crystal & system & theory & remark & lower end of the estimated range of log10 of the Mo(110) versus hydroxylated Si$_3$N$_4$ uptake-rate ratio at 250 °C & lower end of the estimated range of log10 of the Mo(110) versus hydroxylated Si$_3$N$_4$ uptake-rate ratio at 400 °C & upper limit of lg of the ratio of uptake rates, Mo(110) over hydroxylated Si$_3$N$_4$, at 250 °C & upper limit of lg of the ratio of uptake rates, Mo(110) over hydroxylated Si$_3$N$_4$, at 400 °C \\
\hline
bare Mo(110) vs. β-Si$_3$N$_4$(0001), σ(OH) = 6.0 nm⁻², σ(NH) = 6.0 nm⁻² & initial uptake of MoCl5 after the inhibitor aniline (100 Pa; a full layer wherever it stays), precursor at 10 Pa & transition-state theory on optB88-vdW//r²SCAN+rVV10 (no better than guessing on published processes) & r2SCAN+rVV10 missed its lab check on sticking probabilities; first steps on ideal surfaces, not a film's selectivity; the limits are for a further step that takes 1 s or no time; the slab has a lower form; this approach missed its lab check on selectivity; uptake on hydroxylated Si3N4 may be too high & 0.0 & 2.8 & 4.1 & 4.2 \\